Crystal & Space group & Theory & Result \\
\hline
BaVAs2O8 & P2_1/c & r2SCAN+U & unsigned quadrupole coupling constant (QCC) of V 9.79 MHz; highest NQR transition frequency for V 2.09 MHz \\
TaMoGa & I4mm & r²SCAN & PDOS(E_F) of tantalum 5d orbitals per eV per atom of Ta 0.36; PDOS(E_F) of molybdenum 4d orbitals per eV per atom of Mo 0.47; PDOS(E_F) of gallium 4s orbitals per eV per atom of Ga 0.008; PDOS(E_F) of gallium 4p orbitals per eV per atom of Ga 0.067 \\